At the r2SCAN+rVV10 level, a free-standing (101) film of 5 cation layers cut from tetragonal (P42/nmc) HfO2 (indexed on a 3.6 × 3.6 × 5.2 Å cell, with 1 HCl taken up on each face per 45 Å² cell) (remark: not checked against measurements) shows a surface energy (mean of both faces, relative to the crystal and free HCl at 0 K) of 0.77 J/m², an energy relative to the bulk monoclinic (P21/c) phase and free HCl at 0 K of 342.7 meV per cation, an energy of the crystal that it was cut from relative to the bulk monoclinic (P21/c) phase of 127.8 meV per cation and an energy change from the bare film (per HCl taken up, negative if favorable) of -2.195 eV.
At the PBEsol on r2SCAN+rVV10 geometries level, an isolated slab with 8 metal-atom layers built from bulk P21/c ZrO2 in the (011) orientation (with 2 × (O replaced by 2 F) on each face per 38 Å² cell) (remark: not checked against measurements) shows a surface energy (mean of both faces, relative to the crystal and free HF and H2O at 0 K) of -0.46 J/m², an energy relative to the bulk monoclinic (P21/c) phase and free HF and H2O at 0 K of -134.6 meV per cation, an energy change from the bare film (per O replaced by 2 F, taking up HF and giving off H2O, negative if favorable) of -2.302 eV and a magnitude of the difference between its faces' vacuum levels of 0.01 eV.
According to LDA on r2SCAN+rVV10 geometries, an isolated slab with 8 metal-atom layers built from bulk P21/c Hf0.5Zr0.5O2 in the (110) orientation (Hf and Zr in alternate planes, with 3 × (O replaced by 2 F) on each face per 38 Å² cell) (remark: not checked against measurements) has a surface energy (mean of both faces, relative to the crystal and free HF and H2O at 0 K) of -0.81 J/m², an energy relative to the bulk monoclinic (P21/c) phase and free HF and H2O at 0 K of -242.6 meV per cation, an energy of the crystal that it was cut from relative to the bulk monoclinic (P21/c) phase of 0.3 meV per cation, an energy change from the bare film (per O replaced by 2 F, taking up HF and giving off H2O, negative if favorable) of -1.950 eV and a magnitude of the difference between its faces' vacuum levels of 0.14 eV.
At the optB88-vdW//rev-vdW-DF2 level, the (20-21) surface of Pd2Si [P-62m] (outer planes as cut: Pd/Si/Pd/Pd2Si at depths of 0.0/0.1/0.4/0.5 Å) (remark: not checked against measurements) shows a surface energy (at mid-range chemical potentials) of 1.49 J/m².
At the LDA on rescaled PBEsol geometries level, the (6 5 -1) face of Ta [Im-3m, No. 229] (unreconstructed, vicinal to (110)) (remark: not checked against measurements) shows a surface energy of 2.81 J/m².
According to one-shot HSE06 on r2SCAN+rVV10 orbitals and geometries, an isolated TiO2(001) slab of 6 cation layers cleaved from bulk anatase (I41/amd) (2×2 cell, with 3 × (O replaced by NH) on each face per 57 Å² cell) (remark: not checked against measurements) has a surface energy (mean of both faces, relative to the crystal and free NH3 and H2O at 0 K) of 1.75 J/m² and an energy change from the bare film (per O replaced by NH, taking up NH3 and giving off H2O, negative if favorable) of 0.788 eV.